Simulation summary

gas-phase silylation TaH3Cp2 + SiH4 → TaH2(SiH3)Cp2 + H2 by ωB97X-D3(BJ) → length of the newly formed Ta–Si bond in the first product 2.58 Å, Mayer bond order of the new Ta-Si bond in the first product 0.92, Hirshfeld partial charge on the Ta atom of the first product 0.25 e, new H-H bond length (product 2) 0.76 Å, second-product Mayer bond order for the new H-H bond 1.00